r2SCAN run on monoclinic Lu2O3 (space group C2/m) finished: r2SCAN high-frequency relative permittivity = 4.15; vs observed: Lu2O3 (Ia-3): electronic permittivity 4
r2SCAN run on chalcopyrite LiGaTe2 (space group I-42d) finished: r2SCAN high-frequency relative permittivity = 6.66
r2SCAN run on HfS3 (space group No. 11) finished: r2SCAN high-frequency relative permittivity = 6.96
r2SCAN run on AgAlTe2 (space group No. 122) finished: r2SCAN high-frequency relative permittivity = 7.57
r2SCAN run on GaGeTe (space group No. 166) finished: r2SCAN high-frequency relative permittivity = 10.40
r2SCAN run on Mg3Te2Se (space group No. 9) finished: r2SCAN high-frequency relative permittivity = 4.79
r2SCAN run on sulvanite Cu3NbSe4 (space group P-43m) finished: r2SCAN high-frequency relative permittivity = 7.18
r2SCAN run on wakefieldite (YVO4) finished: r2SCAN high-frequency relative permittivity = 3.98